DFT results

According to MACE-MPA-0 (machine-learned potential), an atomically thin sheet of hafnium selenide HfSe$_2$ (uniaxial strain of +0.8% in the sheet plane, transverse to the shortest primitive vector) (remark: without LO-TO splitting) has a highest Γ-point phonon frequency of 206 1/cm.

According to PET-MAD-S 1.6 (machine-learned potential), 6H-ZnSe in P6$_3$mc (under uniaxial strain of +1.5% in the [1$\bar{1}$00] direction) has an E$_{strained}$ − E$_{unstrained}$ of 1.185 meV per atom and a uniaxial stress (tension positive) of 1.159 GPa.

According to PBEsol, cubic AlN in F$\bar{4}$3m has an a of 4.380 Å, a density of 3.240 g cm⁻³ and a mean nearest-neighbor separation of 1.897 Å. Experiment gives it a = 4.38 Å (zincblende, metastable polytype). Experiment gives AlN (hexagonal, P63mc) a density of 3.26 g/cm³ (theoretical).

At the PBEsol level, gamma-Si$_3$N$_4$ in Fd$\bar{3}$m ((110)-plane biaxial strain: +0.8%) shows an E$_{strained}$ − E$_{unstrained}$ of 2.391 meV per atom and a mean biaxial stress (tension positive) of 6.020 GPa.

At the PET-OMat-S (machine-learned potential) level, Cs3Sb in P63/mmc shows a V/N of 56 Å3/atom.

According to HSE06@PBE, Cs$_2$Ba$_2$Cl$_5$Br in Cmmm (keeping the Cs$_2$Pb$_2$Cl$_5$Br lattice) has a calculated E$_g$ of 5.8 eV.

At the PBE level, B$_2$NP in P3m1 shows a speed of sound (shear waves, polycrystal) of 7.681 km s⁻¹ and a θ$_D$ from elastic constants of 1216 K.

According to EAM (force field), the Ta-Ag compound Ta$_4$Ag in I4/mmm has a single-crystal elastic constant C44 of 82.82 GPa.